scandium nickel silicide (Sc4Ni3Si) (space group Pmm2) / r2SCAN meta-GGA / H2 mass uptake (step 1): 1.05 %